According to r2SCAN, Sr3Cu2O4 [Amm2] has a ΔE_f of -2.0 eV/atom.
At the r2SCAN+rVV10 level, MgGa2Te4 [Pc] shows a volume per atom of 32 Å3/atom.
According to r2SCAN, TlAgCuF5 [C2/c] has a net magnetization of 0.0 μB per atom.
According to r2SCAN, Mg3Ta6O11 [P-3m1] has a shear modulus of elasticity of 101 GPa and an elastic modulus of 260 GPa.
At the r2SCAN level, Li5Tm3Mg2N6 [P-3m1] (remark: 4f moments left out) shows a net magnetization of 0.0 μB per atom.
According to r2SCAN, UCoGa5 [P4/mmm] has a ΔE_f of -0.4 eV/atom.
At the r2SCAN level, Tl2Te3 [Cc] shows a net magnetization of 0.0 μB per atom.
At the HSE06+D3 level, AlOBr [Pmmn] shows a calculated smallest valence-to-conduction band separation at the same k-point of 5.98 eV, a ρ of 4.25 g/cm³ and a formation energy ΔE_cp relative to the most competing phases of 56 meV/atom.
According to HSE06, TiTeI2 [C2/m] has a net magnetization of 0.0 μB per atom.
According to HSE06, CsPaS3 [P63/mmc] has a calculated smallest valence-to-conduction band separation at the same k-point of 2.07 eV and a calculated band gap with SOC of 2.02 eV.
At the r2SCAN+rVV10 level, Na3LaZnS4 [R3m] shows a volume per atom of 22 Å3/atom.
At the r2SCAN level, Fe3Se5S [Pmn2_1] shows a net magnetization of 0.0 μB per atom.
According to PBEsol, Tl2PbO2 [R-3m] has a ΔE_f of -0.7 eV/atom.
According to r2SCAN, Na3SbS4 [I-42m] has a ρ of 2.31 g/cm³, a formation energy ΔE_cp relative to the most competing phases of 37 meV/atom and an E_coh per atom of 3.10 eV/atom.
According to PBE, YMnGe [Pnma] has a net magnetization of 0.0 μB per atom.
At the r2SCAN level, VWN2 [P6_3/mmc] (no spin) shows a shear modulus of elasticity of 169 GPa and an elastic modulus of 436 GPa.
At the r2SCAN+rVV10 level, CoMoTeO6 [P2_12_12] shows a ΔE_f of -1.6 eV/atom.
According to r2SCAN, Re2IrGa [Cmcm] has a volume per atom of 15 Å3/atom.
According to r2SCAN, harmonic, Li4BaTe3 [P4/mmm] (element: Ba) has a single-axis r.m.s. atomic displacement √⟨u²⟩ of Ba at T = 298 K (r2SCAN meta-GGA) of 0.147 Å.
At the r2SCAN level, RbBaAuO2 [Cmcm] shows a ΔE_f of -1.7 eV/atom.
At the PBE level, CaGdAlO4 [I4mm] shows a highest magnetic moment on any atom of 6.78 μB, a saturation magnetization of 0.00 T and an energy of the lowest non-ferromagnetic order relative to the ferromagnetic state of -2 meV per magnetic atom.
At the r2SCAN+U level, CoFe3Al2O8 [P222_1] shows a net magnetization of 0.2 μB per atom.
According to r2SCAN, LiAgSe [C2/m] has a net magnetization of 0.0 μB per atom.
According to r2SCANh, BaGe2S5 [P31m] has a ΔE_f of -1.0 eV/atom.